At the r2SCAN+rVV10 shifted to the HSE06 gap level, Rb2PdI2Cl4 in I4/mmm shows an index of refraction at 589 nm for light polarized perpendicular to the c-axis of 2.22 and a refractive index nc at 589 nm of 2.24.

According to r2SCAN+rVV10 shifted to the HSE06 gap, monoclinic Ca₄BiAsI₂ in #10 has an index of refraction at 589 nm for light polarized 10° from the c-axis of 2.81, a refractive index for 589 nm light polarised parallel to the b-axis of 2.93 and a RI at 589 nm (almost normal to the bc plane) of 3.00.

According to r2SCAN shifted to the HSE06 gap, triclinic Y₄(Te₄O₁₀)(SO₄)₄ in #2 has a 589 nm refractive index along an indicatrix axis inclined at 29° to b of 1.74, a refractive index for 589 nm light polarised at an angle of 19° to the a-axis of 1.80 and an index of refraction at 589 nm for light polarized 13° from the c-axis of 1.84.

According to r2SCAN shifted to the HSE06 gap, trigonal AgHgRhF₆ in #163 has an index of refraction at 589 nm for light polarized perpendicular to the c-axis of 1.97 and a refractive index nc at 589 nm of 1.79.